Computed values

1. bare Mo(110) surface, N atom (bonded to 2 C and Ta, and to Mo of the surface; one of 2 alike) of intact adsorbed Ta(NtBu)(NEt2)3, coverage = 0.65/nm2: r2SCAN ΔSCF on r2SCAN+rVV10 geometries (remark: not checked against measurements) core-level N 1s binding-energy shift (relative to N bonded to 2 C and Ta in gaseous Ta(NtBu)(NEt2)3, after adding the adsorbate-free surface's work function) 0.02 eV, initial-state part of the N 1s shift (relative to N bonded to 2 C and Ta in gaseous Ta(NtBu)(NEt2)3, after adding the adsorbate-free surface's work function) 2.08 eV, final-state (screening) part of the N 1s shift (relative to N bonded to 2 C and Ta in gaseous Ta(NtBu)(NEt2)3, after adding the adsorbate-free surface's work function) -2.06 eV
2. SiO2/Si3N4 interface, N atom (bonded to 2 Si at 1.73 to 1.76 Å and 1 P at 1.76 Å; bonded to the added P; 1.9 Å into the amorphous Si3N4 from the interface) at a Si dangling bond (backed by three N) with P in place of the Si (charge 0; 2.1 Å into the amorphous Si3N4 from the interface) in a stack: r2SCAN ΔSCF on HSE06 geometries (remark: atoms' shifts narrowly missed their lab check; one small model of the interface) N 1s core-level shift with respect to the mean binding energy in the interior of a-Si3N4 without the defect 0.45 eV
3. bare (100) face of MgO, N atom (bonded to 2 C and Si, and to Mg of the surface; one of 2 alike) of intact adsorbed SiMe2(NMe2)2, coverage = 0.71/nm2: PBEsol ΔSCF on r2SCAN+rVV10 geometries (remark: not checked against measurements) N 1s photoemission peak shift on the binding-energy scale, taking N coordinated to 2 C and one Si in vapor-phase SiMe2(NMe2)2 as zero 0.26 eV
4. bare (110) face of InP, N atom (bonded to 2 C and Hf, and to In of the surface; one of 2 alike) of intact adsorbed Hf(NMe2)4, coverage = 0.68/nm2: r2SCAN ΔSCF on r2SCAN+rVV10 geometries (remark: not checked against measurements) N 1s XPS peak shift in binding energy, with N bonded to 2 C and one Hf in vapor-phase Hf(NMe2)4 set to zero 0.41 eV, initial-state N 1s CLS vs N bonded to 2 C and Hf in Hf(NMe2)4(g) 2.04 eV, final-state contribution to the N 1s binding energy shift relative to N bonded to 2 C and Hf in gas-phase Hf(NMe2)4 -1.63 eV
5. epitaxial Al0.25Ga0.75N on GaN(0001) with no misfit strain relaxation, N atom (bonded to 4 Ga at 1.94 to 1.96 Å; 3.2 Å from the defect's centre; 4.2 Å into the GaN from the interface at the Ga face (0001) of GaN) at an N vacancy (charge 0; spin moment 1 μB; 4.2 Å into the GaN from the interface at the Ga face (0001) of GaN) in a stack: r2SCAN ΔSCF on HSE06 geometries (remark: atoms' shifts narrowly missed their lab check; one small model of the interface; the alloy is an ordered stand-in; the mean of any spin-split line) N 1s core-level shift relative to the same atom in the defect-free structure -0.14 eV
6. amorphous InGaZnO4 with 6.9 OH per nm², N atom (bonded to 2 C and Ta; accepting an H bond from O; one of 2 alike) of intact adsorbed Ta(NMe2)5, coverage 0.86 per nm²: HSE06 ΔSCF on r2SCAN+rVV10 geometries (remark: not checked against measurements; one small patch, and a learned potential made the glass; the surface is metastable, as it has a lower form; at best metastable, as a reacted form is lower) core-level N 1s binding-energy shift relative to N bonded to 2 C and Ta in gaseous Ta(NMe2)5, a mean over 5 such atoms -0.02 eV
7. Si(100)-(2×1) with two H atoms per dimer, one at each end, N atom (in NO; bonded to O, and to 2 Si of the surface) of reacted NO (inserted into a surface Si-Si bond), coverage = 0.85/nm2: PBEsol ΔSCF on r2SCAN+rVV10 geometries (remark: not checked against measurements; other products may be lower; less sure, as electrons probably drifted into a level that the hole pulls down) N 1s binding energy shift relative to N bonded to 3 H in gas-phase NH3 -1.68 eV
8. (101) face of alpha-cristobalite SiO2 carrying 4.9 hydroxyls per square nanometre as single silanols, N atom (in C12H33N4Ti; bonded to 2 C and Ti; N-C 1.45 to 1.46 Å, N-Ti 1.98 Å) of reacted Ti(NEtMe)4 (turned into C12H33N4Ti (with H from the slab, on O)), coverage = 0.61/nm2: PBEsol ΔSCF on r2SCAN+rVV10 geometries (remark: not checked against measurements; other products may be lower) core-level N 1s binding-energy shift (relative to N bonded to 2 C and Ti in gaseous Ti(NEtMe)4) 0.02 eV
9. wurtzite AlN in P63mc, Ga on Al's site next to a vacancy of Al, charge -3, atom: N with 2 Al at 1.78 Å and 1 Ga at 1.85 Å, 1.9 Å from the defect: r2SCAN ΔSCF (remark: such values missed their lab check) binding-energy shift of the N 1s photoemission peak from its position in the defect-free material -2.85 eV, initial-state N 1s binding-energy shift with respect to the pristine crystal -2.62 eV, final-state relaxation contribution to the N 1s BE shift from the perfect-lattice value -0.23 eV
10. OH-terminated m-HfO2(-111) (terminal OH: 2.3 nm⁻², bridging OH: 2.3 nm⁻²), N atom (bonded to 2 C and Si) of intact adsorbed SiH2(NMe2)2, coverage = 0.76/nm2: r2SCAN ΔSCF on r2SCAN+rVV10 geometries (remark: not checked against measurements; a bond of the surface opens) core-level N 1s binding-energy shift (relative to N bonded to 2 C and Si in gaseous SiH2(NMe2)2) -0.70 eV, initial-state part of the N 1s shift (relative to N bonded to 2 C and Si in gaseous SiH2(NMe2)2) 0.55 eV, final-state (screening) part of the N 1s shift (relative to N bonded to 2 C and Si in gaseous SiH2(NMe2)2) -1.25 eV
11. SiO2/GaN(1-100), N atom (bonded to 1 Si at 1.76 Å and 3 Ga at 1.93 to 2.00 Å; 2.0 Å from the defect's centre; 0.9 Å into the GaN from the interface) at a Ga dangling bond (backed by three N) (charge 0; spin moment 1 μB; 0.7 Å into the GaN from the interface) in a stack: r2SCAN ΔSCF on HSE06 geometries (remark: atoms' shifts narrowly missed their lab check; one small model of the interface; the mean of any spin-split line) N 1s binding energy minus its average over interior sites of the GaN without the defect -0.05 eV
12. Si0.5Ge0.5(100)-2×1 with 1 ML of Cl (one on every dimer atom), N atom (bonded to 2 C, and to Ge of the surface) of intact adsorbed pyridine, coverage = 0.82/nm2: HSE06 ΔSCF on r2SCAN+rVV10 geometries (remark: not checked against measurements; one random arrangement of the alloy; a bond of the surface opens; less sure, as electrons probably drifted into a level that the hole pulls down) N 1s BE shift from N bonded to 2 C in gaseous pyridine 1.79 eV
13. bare (10-10) facet of hexagonal wurtzite ZnO, N atom (in C2H6N; bonded to 2 C, and to 2 Zn of the surface) of the adsorbed product of the step ZrCp(NMe2)3 → Zr(C5H5)(NMe2)2* + NMe2*, coverage = 0.75/nm2: r2SCAN ΔSCF on r2SCAN+rVV10 geometries (remark: not checked against measurements; the product may have lower forms) shift in N 1s binding energy from N bonded to 2 C and Zr in gas-phase ZrCp(NMe2)3 (mean over 3 atoms) 0.03 eV, initial-state part of the N 1s shift (relative to N bonded to 2 C and Zr in gaseous ZrCp(NMe2)3, a mean over 3 such atoms) 1.18 eV, final-state (screening) part of the N 1s shift (relative to N bonded to 2 C and Zr in gaseous ZrCp(NMe2)3, a mean over 3 such atoms) -1.15 eV
14. hydroxylated hexagonal La2O3(0001), with 10.0 OH per nm², N atom (in C4H13HfN2O; bonded to 2 C and Hf; accepting an H bond from O; one of 2 alike) of the adsorbed product of the step O-Hf(NMe2)3* + H2O → O-Hf(NMe2)2(OH)* + HNMe2 (earlier: Hf(NMe2)4 binds at O-H and loses NMe2 as HNMe2), coverage 0.83 per nm²: HSE06 ΔSCF on r2SCAN+rVV10 geometries (remark: not checked against measurements; one of several forms of this termination; the surface is metastable, as it has a lower form; the product may have lower forms; a little less sure, as it converged slowly) N 1s XPS peak shift in binding energy, with N bonded to 2 C and one Hf in vapor-phase Hf(NMe2)4 set to zero -2.03 eV
15. bare amorphous Al2O3 substrate, N atom (bonded to 3 H, and to Al of the surface) of intact adsorbed NH3, coverage = 0.90/nm2: HSE06 ΔSCF on r2SCAN+rVV10 geometries (remark: not checked against measurements; one small patch, and a learned potential made the glass) N 1s binding energy shift relative to N bonded to 3 H in gas-phase NH3 2.25 eV
16. wurtzite GaN, Be interstitial defect complexed with a B-on-Ga substitution, charge +2, atom: N with 1 B at 1.55 Å, 1 Be at 1.86 Å and 3 Ga at 2.07 to 2.22 Å, 1.6 Å from the defect: r2SCAN ΔSCF (remark: such values missed their lab check) binding-energy shift of the N 1s photoemission peak from its position in the defect-free material 1.60 eV, initial-state N 1s binding-energy shift with respect to the pristine crystal 1.62 eV, final-state relaxation contribution to the N 1s BE shift from the perfect-lattice value -0.02 eV